First-principles data

SnGeSi6 (space group No. 82), 3 + 3 superlattice / GFN1-xTB (tight binding) / mean atomic volume 23.2 Å³/atom
Ga2PtPdLa2N2 (space group No. 11), 2 + 2 superlattice / PET-OMat-S (machine-learned potential) / B0 113 GPa